According to DFT-PBEsol, In2PN in Pmc21 has an alloy formation enthalpy from the P63mc parent compounds InN and InP of 94.77 meV atom⁻¹.

According to DFT-HSE06, In4PN3 in No. 186 (remark: doubtful: it includes the strain energy of another functional's geometry) has an alloy formation enthalpy from the P63mc parent compounds InN and InP of 96.78 meV atom⁻¹.